DFT results

(0001) face of wurtzite-structure ZnO after hydroxylation, carrying 5.6 OH bridges per nm², surface Zn atom (bonded to 4 O; 1.2 Å below the adsorbate-free surface's top heavy atom; one of 3 alike) beside reacted SiHCl3 (split into Cl2HSi (on O) and Cl (on Zn)), coverage 0.92 per nm² / HSE06 ΔSCF on r²SCAN+rVV10 geometries (remark: its lab check passed, but had no case like this; the slab has an unscreened polarization field; the slab's own field lowers the top's lines by roughly 0.2 eV against the substrate's; its calibration, in a metal, may not carry over; other products may be lower) / EB(Zn 2p3/2) (adsorbate-free surface E_vac = 0, calibrated to one experimental line) 1024.66 eV